Formula  System  Theory  Remark  Result
Mg,Nb co-doped antipolar orthorhombic Pbca HfO<sub>2</sub> with 6.25% Mg and 12.5% Nb on the cation sites  stress-free, one quasi-random Hf26Nb4Mg2O64 cell  PBEsol  not checked against measurements  calculated energy gap (counting any defect levels) 2.66 eV
Ca-doped polar orthorhombic Hf<sub>0.5</sub>Zr<sub>0.5</sub>O<sub>2</sub> (Pca2₁) with Ca on 6.25% of cation sites and charge-compensating vacancies on 3.12% of O sites  (111) film at 0% biaxial strain, one quasi-random Hf15Zr15Ca2O62 cell, uniform polarization reversal through the tetragonal structure  HSE06 on r²SCAN+rVV10 geometries  the tetragonal structure is distorted  calculated energy gap (at the transition state) 5.28 eV
Pca2₁ HfO<sub>2</sub> with Ba on 6.25% and Mo on 6.25% of the cation sites  stress-free, one quasi-random Hf28Ba2Mo2O64 cell, uniform polarization reversal through the tetragonal structure  HSE06 on r²SCAN+rVV10 geometries  the tetragonal structure is distorted  calculated energy gap (at the transition state) 3.38 eV
perovskite SrTiO3 with 4 Ca for Sr and 4 Zr for Ti in 8 formula units  one quasi-random cell, stress-free, space group P1  LDA  not checked against measurements  calculated energy gap 2.70 eV
Pca2₁ ZrO<sub>2</sub> with Sr on 6.25% and Mo on 6.25% of the cation sites  stress-free, one quasi-random Zr28Sr2Mo2O64 cell, uniform polarization reversal with the polar and spacer layers swapping roles  HSE06 on r²SCAN+rVV10 geometries  -  calculated energy gap (at the transition state) 3.33 eV
S-substituted polar orthorhombic Hf<sub>0.5</sub>Zr<sub>0.5</sub>O<sub>2</sub> (Pca2_1) with S on 6.25% of the anion sites  stress-free, one quasi-random Hf16Zr16O60S4 cell  r²SCAN  not checked against measurements  calculated energy gap (counting any defect levels) 2.96 eV
La-doped, O-deficient tetragonal Hf<sub>0.5</sub>Zr<sub>0.5</sub>O<sub>2</sub> (P42/nmc) with La on 12.5% of cation sites and compensating vacancies on 3.12% of O sites  clamped to the polar phase's (111) plane at +2% biaxial strain, in its own lowest orientation, one quasi-random Hf14Zr14La4O62 cell  HSE06 on r²SCAN+rVV10 geometries  not checked against measurements; the tetragonal cell is distorted, and is tetragonal only on average  calculated energy gap (counting any defect levels) 5.50 eV
planar-constrained hexagonal h-GaN with 25% of the cations replaced by Zn and 25% by Ge  stress-free, one quasi-random Ga24Zn12Ge12N48 cell  HSE06 on r²SCAN+rVV10 geometries  this method missed its lab check  calculated energy gap (counting any defect levels) 1.64 eV
6.25 cat% La-doped t-HfO<sub>2</sub> (P42/nmc) with charge-compensating vacancies on 1.56% of the oxygen sites and dopants filling, one after another, neighboring cation layers normal to the polar-phase b axis  stress-free, Hf30La2O63 cell  HSE06 on r²SCAN+rVV10 geometries  not checked against measurements; the tetragonal cell is distorted, and is tetragonal only on average  calculated energy gap (counting any defect levels) 5.74 eV
wz-GaN with a cation-site Lu concentration of 33.3%  (0001) film at -1% biaxial strain, one quasi-random Ga32Lu16N48 cell  HSE06 on r²SCAN+rVV10 geometries  this method missed its lab check  calculated energy gap (counting any defect levels) 3.36 eV
strontium and niobium co-doped HfO<sub>2</sub>, monoclinic P21/c polymorph, 6.25% and 12.5% of cation sites respectively  stress-free, one quasi-random Hf26Nb4Sr2O64 cell  HSE06 on r²SCAN+rVV10 geometries  not checked against measurements  calculated energy gap (counting any defect levels) 4.49 eV
monoclinic (P21/c) ZrO2 with Sr on 6.25% of the cation sites and Nb on 12.5% of the cation sites  stress-free, one quasi-random Zr26Nb4Sr2O64 cell  HSE06 on r²SCAN+rVV10 geometries  not checked against measurements  calculated energy gap (counting any defect levels) 4.56 eV
an NbOI2-type monolayer of NbOBr2  at +2% strain along the metal-oxygen chain axis with the other axis held, relaxed from a polar start  HSE06 on r²SCAN+rVV10 geometries  not checked against measurements  calculated energy gap 2.00 eV
layered hexagonal (held flat) GaN with Mg on 8.33% of the cation sites and Hf on 8.33% of the cation sites  clamped to the wurtzite phase's (0001) plane at -2% biaxial strain, one quasi-random Ga40Mg4Hf4N48 cell  r²SCAN+rVV10  the same calculation in HSE06 missed its lab check  calculated energy gap (counting any defect levels) 2.18 eV
wurtzite Al0.67Sc0.33N with Zn on 2.08% of the cation sites and O on 2.08% of the anion sites  stress-free, one quasi-random Al31Sc16ZnN47O cell, lowest unconstrained path found for polarization reversal in 48 formula units  HSE06 on r²SCAN+rVV10 geometries  -  calculated energy gap (at the transition state) 3.86 eV
beryllium- and tin-codoped wurtzite GaN, with 12.5% and 12.5% of cation sites occupied, respectively  stress-free, one quasi-random Ga36Be6Sn6N48 cell, uniform polarization reversal through the layered hexagonal structure  HSE06 on r²SCAN+rVV10 geometries  -  calculated energy gap (at the transition state) 1.70 eV